Computed values

Task: estimate the r2SCAN meta-GGA result for Y$_{3}$Ni$_{2}$ZnAl$_{3}$ (space group P$\bar{6}$2m).
Answer: average DOS within approximately ±0.2 eV of the Fermi level 0.518 states/eV per atom

Task: estimate the DFT-LDA result for Cr$_{8}$Ni (space group I4/mmm).
Answer: average DOS within approximately ±0.2 eV of the Fermi level 1.260 states/eV per atom

Q: What does GGA-PBEsol give for Ag5Al4 (space group I4/mmm)?
A: The average DOS within approximately ±0.2 eV of the Fermi level is 0.351 states/eV per atom and the energy relative to the P$\bar{1}$ phase is 29.20 meV/atom.

Task: estimate the mBEEF result for Ag4Al3 (space group I4mm) (+2.4% biaxial strain in the (001) plane).
Answer: average DOS within approximately ±0.2 eV of the Fermi level 0.401 states/eV per atom

Task: estimate the r2SCAN-L result for PdNi$_{2}$B (space group Cmcm) (+1% biaxial strain in the (001) plane).
Answer: average DOS within approximately ±0.2 eV of the Fermi level 0.638 states/eV per atom

Q: What does HSE06 hybrid DFT give for Ta$_{4}$SnC$_{2}$As (space group P$\bar{6}$m2) (+2.4% biaxial strain in the (0001) plane)?
A: The average DOS within approximately ±0.2 eV of the Fermi level is 0.262 states/eV per atom, the strain energy per atom is 15.85 meV/atom and the average in-plane stress (σ$_{xx}$ + σ$_{yy}$)/2 (tensile > 0) is 7.202 GPa.

Task: estimate the r2SCAN meta-GGA result for Ti$_{4}$TaCrGe$_{4}$ (space group P3m1).
Answer: average DOS within approximately ±0.2 eV of the Fermi level 0.460 states/eV per atom, spin polarization ratio near the Fermi energy -38.18 % and maximum site-projected spin moment 2.991 μB

Q: What does DFT-LDA give for PtTa$_{2}$S$_{4}$Se$_{2}$ (space group C2/m) (at 3 GPa)?
A: The average DOS within approximately ±0.2 eV of the Fermi level is 0.154 states/eV per atom.

Q: What does HSE06 hybrid DFT give for Mg3Y3PtCu2 (space group P-62m)?
A: The average DOS within approximately ±0.2 eV of the Fermi level is 0.758 states/eV per atom.

Q: What does TM give for VP4 (space group C2/c) (+1% biaxial strain in the (100) plane)?
A: The average DOS within approximately ±0.2 eV of the Fermi level is 0.487 states/eV per atom.

Q: What does r2SCAN meta-GGA give for Sn$_{4}$AsP$_{3}$ (space group Pm$\bar{3}$m)?
A: The average DOS within approximately ±0.2 eV of the Fermi level is 0.323 states/eV per atom, the VRH shear modulus G is 39.74 GPa, the E$_{VRH}$ is 102.3 GPa, the elastic modulus C$_{11}$ is 164.2 GPa, the elastic modulus C$_{12}$ is 37.70 GPa and the elastic modulus C$_{44}$ is 28.85 GPa.

Q: What does r2SCAN meta-GGA give for Cu3Au-type TiIr$_{3}$?
A: The average DOS within approximately ±0.2 eV of the Fermi level is 0.657 states/eV per atom and the average band velocity magnitude at E$_{F}$ is 4.880 10⁵ m/s.

Task: estimate the rMS-RPBEl result for Pd6CoAl2 (space group Fmmm) (+2% biaxial strain in the (001) plane).
Answer: average DOS within approximately ±0.2 eV of the Fermi level 0.374 states/eV per atom, spin polarization ratio near the Fermi energy -19.24 % and maximum site-projected spin moment 2.097 μB

Q: What does MS1 give for Au$_{2}$CdZn (space group P4/mmm) (started as P4/mmm)?
A: The average DOS within approximately ±0.2 eV of the Fermi level is 0.226 states/eV per atom and the average band velocity magnitude at E$_{F}$ is 13.11 10⁵ m/s.

Task: estimate the GGA-PBEsol result for Ga$_{4}$S$_{4}$SeTe (space group C2/m) (at 6 GPa).
Answer: average DOS within approximately ±0.2 eV of the Fermi level 0.399 states/eV per atom

Q: What does r2SCAN meta-GGA give for Mo$_{3}$Se$_{2}$S$_{2}$ (space group C2/m) (on the lattice of Bi3Se2S2)?
A: The average DOS within approximately ±0.2 eV of the Fermi level is 0.286 states/eV per atom, the spin polarization ratio near the Fermi energy is 100 % and the maximum site-projected spin moment is 3.506 μB.

Q: What does r2SCAN meta-GGA give for La$_{2}$NiAgGe$_{4}$ (space group Amm2)?
A: The average DOS within approximately ±0.2 eV of the Fermi level is 0.320 states/eV per atom.

Q: What does SCAN give for BaY2N2 (space group I4/mmm) (on the lattice of BaY2O2)?
A: The average DOS within approximately ±0.2 eV of the Fermi level is 1.057 states/eV per atom.

Q: What does GGA-PBEsol give for Ti$_{6}$CoPd (space group I4/mmm)?
A: The average DOS within approximately ±0.2 eV of the Fermi level is 1.180 states/eV per atom, the VRH shear modulus G is 59.90 GPa, the E$_{VRH}$ is 157.8 GPa, the elastic modulus C$_{11}$ is 218.2 GPa, the elastic modulus C$_{12}$ is 108.6 GPa and the elastic modulus C$_{13}$ is 115.8 GPa.

Task: estimate the SOGGA result for Sc$_{4}$SbS$_{3}$ (space group I4/mmm) (on the lattice of Sc4AsS3).
Answer: average DOS within approximately ±0.2 eV of the Fermi level 0.456 states/eV per atom

Task: estimate the optB86b-vdW result for Mg2NiGaO6 (space group R3) (on the lattice of Mg2PtGaO6) (remark: doubtful: the average over energy may be far from the value at the Fermi level itself, and can even change the other way).
Answer: average DOS within approximately ±0.2 eV of the Fermi level 0.609 states/eV per atom and spin polarization ratio near the Fermi energy -79.98 %

Task: estimate the GGA-PBEsol result for TiNi6Ga (space group P4/mmm) (on the lattice of CoNi6Ga).
Answer: average DOS within approximately ±0.2 eV of the Fermi level 0.747 states/eV per atom

Task: estimate the MVS result for LaPdAuSn$_{2}$ (space group P4/nmm) (+1.5% uniaxial strain along [110]).
Answer: average DOS within approximately ±0.2 eV of the Fermi level 0.380 states/eV per atom

Q: What does SOGGA give for Y$_{4}$AgAuZn$_{2}$ (space group Pmm2)?
A: The average DOS within approximately ±0.2 eV of the Fermi level is 0.750 states/eV per atom.